Computed values

Compound  Space group  System  Method  Remark  Result
Mg₂La₃In  C2/m  substitutional Hg on the In site, 1 out of 4  r2SCAN meta-GGA  -  N(E) within ~0.4 eV of E_F 0.937 states/eV per atom
Hg2Zn3S5  Imm2  (100) surface, 3.9 Å film  r²SCAN+rVV10  doubtful: it includes the strain energy of another functional's geometry  surface energy per unit area 0.43 J/m2
Pt₂Si  I4/mmm  substitutional Ga on the Pt site, doped with 12.5% gallium  HSE06 hybrid DFT  -  N(E) within ~0.4 eV of E_F 0.281 states/eV per atom
Fe₂Pt₃  Fdd2  neutral Pt vacancy (site 2 of 2), 30-atom supercell, Pt-rich conditions  r²SCAN+rVV10  doubtful: it includes the strain energy of another functional's geometry  E_f 1.81 eV
LuLi₅  C2/m  -  r2SCAN meta-GGA  -  calculated E_gap 0.00 eV
CsNbP₂O₈  C2/m  substitutional Cl on the O site (site 3 of 3), 1 out of 24  PBEsol+DMFT  -  maximum long-time d-shell magnetic moment in the paramagnetic phase 0.892 μ_B; largest instantaneous d-shell magnetic moment 1.525 μ_B
CoNi₅Ga₂  I4/mmm  -  SevenNet-l3i5 (machine-learned potential)  -  Hill shear modulus 68.57 GPa; Young's modulus (Voigt–Reuss–Hill average) 183.6 GPa; highest Γ-point phonon frequency of the simulation cell 286.3 1/cm; mixing enthalpy with respect to Pm3̄m Co₃Ga and Pm3̄m Ni₃Ga 0.476 meV atom⁻¹; Poisson's ratio (Voigt–Reuss–Hill average) 0.339; longitudinal wave speed c_L in a polycrystal 5.622 km s⁻¹
VS2N3Br2  P-1  neutral S vacancy (site 1 of 2), 32-atom cell  r²SCAN+D3(BJ)  -  net μ_spin per cell 2 μ_B
CuAu-type LiBi  -  substitutional Ge on the Bi site, 1 out of 16  AM05  -  N(E) within ~0.4 eV of E_F 0.342 states/eV per atom
Au₄Ag₅In  C2/m  -  DFT (PBEsol)  without LO-TO splitting  top zone-centre optical mode 161 1/cm
TiVRhGa  F-43m  (110) surface, 6.5 Å film  r2SCAN meta-GGA  -  mean NN distance 2.573 Å; geometric slab thickness excluding atomic radii 4.536 Å; shortest interatomic contact 2.487 Å
BaSr2Pd2  Cmc21  (100) surface, 4.5 Å film  HSE06 hybrid DFT  -  calculated E_gap 0.00 eV